| crystal | symmetry | case | method | calculated energy gap [eV] |
|---|---|---|---|---|
| Ti2Br3ClI2 | Pm | +1.5% shear strain between [001] and [010] | rev-vdW-DF2 | 0.00 |
| hexagonal RbCuSe | #194 | - | TASK | 1.35 |